{"formula": "GaAs (gallium arsenide)", "sg": "#216", "case": "Si_Ga at the (110) APB, translated along the interface relative to the ideal geometry, total charge +1", "xc": "r²SCAN (VASP)", "Bader charge of Si (on the site nearest the fault plane) [e]": 0.8, "shortest Si-As distance (on the site nearest the fault plane) [Å]": 2.391, "displacement of Si off its site (on the site nearest the fault plane) [Å]": 0.05, "Bader charge of Si (far from the fault) [e]": 1.1, "shortest Si-As distance (far from the fault) [Å]": 2.389, "displacement of Si off its site (far from the fault) [Å]": 0.01}
{"formula": "dipolar dissociation (DD) channel e⁻ + SiCl(NH2) → Cl⁻ + [Si(NH2)]⁺ + e⁻ (gas phase)", "xc": "B2GP-PLYP-D3(BJ)//ωB97X-D3(BJ)", "remark": "not checked against measurements", "thermochemical threshold energy at 0 K [eV]": 7.73}
{"formula": "amorphous Al2O3 on an amorphous SiO2 substrate", "case": "O atom (bonded to 1 Si at 1.59 Å and 1 Al at 1.78 Å with an angle of 132°; 2.7 Å from the defect's centre; 1.3 Å into the amorphous SiO2 from the interface) at an O vacancy (charge 0; 1.2 Å into the amorphous Al2O3 from the interface) in a stack", "xc": "r²SCAN ΔSCF on HSE06 geometries", "remark": "atoms' shifts narrowly missed their lab check; one small model of the interface", "core-level O 1s binding-energy shift (relative to the same atom without the defect) [eV]": -0.35}
{"formula": "ZnO (zinc oxide)", "case": "defect pair of Zn-site Sn and Zn-site Al, charge +1, atom: Al with 4 O at 1.76 to 1.80 Å, part of the defect", "xc": "r²SCAN ΔSCF", "remark": "such values missed their lab check, which had only other elements", "core-level Al 2p binding-energy shift (relative to Al on Zn's site at charge +1) [eV]": -0.22, "initial-state part of the Al 2p shift (relative to Al on Zn's site at charge +1) [eV]": -0.16, "final-state (screening) part of the Al 2p shift (relative to Al on Zn's site at charge +1) [eV]": -0.06}
{"formula": "Si(110) with H termination away from the reaction site", "case": "reaction SiCl4(g) → SiCl3* + Cl* (dissociative adsorption) at two bonded surface atoms (bare Si and bare Si), surface cell area 1.25 nm²", "xc": "transition-state theory on RPBE//r²SCAN+rVV10", "remark": "r2SCAN+rVV10 missed its lab check on barriers", "log10 of the rate of crossing the barrier in s⁻¹ (from the gas at 1 Torr, per free site, 400 °C)": -5.6, "log10 of the rate of crossing the barrier in s⁻¹ (from the gas at 1 Torr, per free site, 600 °C)": -3.9, "log10 of the rate of crossing the barrier in s⁻¹ (from the gas at 1 Torr, per free site, 800 °C)": -2.9, "log10 of the rate of crossing the barrier in s⁻¹ (from the gas at 1 Torr, per free site, 1000 °C)": -2.1}
{"formula": "amorphous In-Ga mixed oxide with a molar In-to-Ga ratio of 3:1", "case": "In atom (bonded to 6 O; 3.04 Å from the defect) at an O vacancy holding two H (charge +2; as one H on metal and a hydroxyl; the missing O was bonded to 1 In and 2 Ga; nearest metals Ga at 1.7 Å, Ga at 2.2 Å, In at 2.4 Å, In at 3.2 Å and Ga at 3.4 Å)", "xc": "r2SCAN meta-GGA", "remark": "not checked against measurements; a learned potential made the glass; includes a lasting rearrangement of the glass; without the cell's charged background, about 0.2 eV higher per unit of positive charge; with the core hole its sign may differ", "initial-state In 1s binding-energy shift (relative to its element's mean in the defect-free film) [eV]": 0.31, "initial-state In 1s binding-energy shift (relative to the same atom without the defect) [eV]": 0.33}
{"formula": "amorphous Si3N4 with 4.3×10¹⁴ cm⁻² NH2 and 4.3×10¹⁴ cm⁻² NH", "case": "reaction C2H3O2* + H* → CH4 + CO2* at a full inhibitor layer of acetic acid (bound by AcOH + NH2* → C2H3O2* + NH3; 4.3 per nm²), 1.16 nm² surface unit cell", "xc": "transition-state theory on ωB97M-V//r²SCAN+rVV10", "remark": "r2SCAN+rVV10 missed its lab check on layers' densities and losses; its edge-sharing tetrahedra may be unusually reactive; one patch of a glass that a learned potential made; the slab has a lower form; with estimated vibrations", "log10 of the rate constant of the forward reaction in s⁻¹ (250 °C)": -25.5}
{"formula": "decomposition of chemisorbed or physisorbed CH2NCCH to surface-bound CHCNCH and H on Al/Co-terminated CoAl(110)", "xc": "harmonic transition-state theory on optB88-vdW//rev-vdW-DF2", "remark": "the same calculation in rev-vdW-DF2 missed its lab check on barriers", "log10 of the forward rate constant in s⁻¹ (200 °C)": 10.1, "log10 of the forward rate constant in s⁻¹ (300 °C)": 10.7, "log10 of the forward rate constant in s⁻¹ (400 °C)": 11.2, "log10 of the backward rate constant in s⁻¹ (300 °C, per site at unit coverages)": 5.1, "log10 of the reaction probability per collision from the gas (300 °C)": 0.0}
{"formula": "electron-impact fragmentation of InH(OH) gas into the positive ion InH⁺ and the negative ion OH⁻", "xc": "B2GP-PLYP-D3(BJ)//ωB97X-D3(BJ)", "remark": "not checked against measurements", "thermochemical threshold energy at 0 K [eV]": 8.61}
{"formula": "SnO2 (P42/mnm) with Mo on 3.12% of the Sn sites (8.6×10²⁰ cm⁻³)", "case": "periodic array of neutral dopants, at the undoped r2SCAN lattice, no spin-orbit coupling", "xc": "LAK on r²SCAN geometries", "remark": "not checked against measurements", "mean energy of the second-lowest minority-spin Mo d level in the conduction band (above the valence band edge) [eV]": 4.67, "bottom of the second-lowest minority-spin Mo d level in the conduction band (above the valence band edge) [eV]": 4.60, "top of the second-lowest minority-spin Mo d level in the conduction band (above the valence band edge) [eV]": 4.75, "filling of the second-lowest minority-spin Mo d level in the conduction band [%]": 0.0, "share on Mo of the second-lowest minority-spin Mo d level in the conduction band [%]": 66}
{"formula": "the reaction Mo(NH2)I2* → Mo(NH2)I* + I* on Mo/N-terminated β-Mo2N(001)", "xc": "rev-vdW-DF2", "remark": "this method missed its lab check; the program warned about an electronic state", "activation barrier from the adsorbed reactant [eV]": 0.23}
{"formula": "HfO2 (hafnium oxide)", "sg": "#29", "case": "defect pair of Hf-site Si and Hf-site Si, lowest formation energy configuration for each q", "xc": "HSE06 hybrid DFT", "remark": "not checked against measurements", "change in formation energy at a hydrostatic volume change of -1.5% (charge -2, Fermi level at the valence band top) [meV]": 206, "change in formation energy at a hydrostatic volume change of +1.5% (charge -2, Fermi level at the valence band top) [meV]": -208, "change in formation energy at -2% biaxial strain in the (001) plane (charge -2, Fermi level at the valence band top) [meV]": 290, "change in formation energy at +2% biaxial strain in the (001) plane (charge -2, Fermi level at the valence band top) [meV]": -429, "change in formation energy at -1% strain under uniaxial stress along [100] (charge -2, Fermi level at the valence band top) [meV]": 65, "change in formation energy at +1% strain under uniaxial stress along [100] (charge -2, Fermi level at the valence band top) [meV]": -70}
{"formula": "Pt(MeCp)Me3 adsorbed on bare Ir(111)", "case": "molecularly adsorbed at 0.98 per nm²", "xc": "r²SCAN+rVV10", "shortest bond from adsorbate C to surface Ir [Å]": 2.13, "largest change in Pt-C bond length on adsorption [Å]": 0.400, "largest change in C-C bond length on adsorption [Å]": 0.107, "largest change in C-H bond length on adsorption [Å]": 0.034}
{"formula": "the gas-phase dissociative ionization e⁻ + IrCp(CO)(PF3) → IrCp(CO) + PF3⁺ + 2 e⁻", "xc": "B2GP-PLYP-D3(BJ)//ωB97X-D3(BJ)", "remark": "not checked against measurements; a ground state's spin is unsure", "thermochemical threshold energy at 0 K [eV]": 14.54}
{"formula": "amorphous mixed oxide of indium, gallium and zinc in the atomic proportions 1:3:2", "case": "Zn atom (neighbours O at 1.92, 1.96, 2.03 and 2.49 Å; nearest metal Ga at 2.82 Å; 1.78 Å from the defect) at an O vacancy (charge +1; the missing O was bonded to 1 In, 1 Ga and 2 Zn; nearest metals Ga at 1.6 Å, Zn at 1.8 Å, In at 2.6 Å, Zn at 2.8 Å and Ga at 3.4 Å)", "xc": "LAK on r²SCAN geometries", "remark": "a learned potential made the glass; this form is never the stable one in HSE06", "net s spin on the atom (in its PAW sphere) [electrons]": 0.016, "net p spin on the atom (in its PAW sphere) [electrons]": 0.021, "net d spin on the atom (in its PAW sphere) [electrons]": 0.011}
{"formula": "a-Ta2O5 (4.7 OH/nm²)", "case": "Mo(CO)6 adsorbed, 1.27 nm² surface unit cell", "xc": "rev-vdW-DF2//r²SCAN+rVV10", "remark": "not checked against measurements; one patch of a glass that a learned potential made; the slab has a lower form", "molecular adsorption energy (negative if bound) [eV]": -0.61}